Computed values

* (2×1)-reconstructed Si(100) surface with each dimer atom capped by one Cl, C atom (in C4H10Ga; bonded to 2 H, C and Ga; one of 2 alike) of reacted GaEt3 (split into C4H10ClGa (with Cl from the slab, with no bond to the surface) and C2H5 (on Si)), coverage 0.85 per nm²: HSE06 ΔSCF on r2SCAN+rVV10 geometries (remark: its lab check passed, but had no case like this; other products may be lower) C 1s binding energy (referenced to the vacuum level of the adsorbate-free surface, calibrated to one measured line) 288.88 eV
* hydroxylated α-cristobalite SiO$_{2}$(101) (single silanols, 4.9 OH/nm²), C atom (in a molecule with no bond to the surface; bonded to 3 H and N; one of 6 alike) of intact adsorbed HfCp(NMe2)3, coverage 0.61 per nm²: r2SCAN ΔSCF on r2SCAN+rVV10 geometries (remark: not checked against measurements) XPS C 1s chemical shift referenced to C bonded to 3 H and one N in gaseous tris(dimethylamido)cyclopentadienylhafnium 0.63 eV, initial-state shift ΔE$_{init}$(C 1s) relative to C bonded to 3 H and N in a free CpHf(NMe2)3 molecule 1.02 eV, electronic relaxation component of the C 1s core-electron binding energy (CEBE) shift from C coordinated by 3 H and one N in gas-phase (C5H5)Hf[N(CH3)2]3 -0.39 eV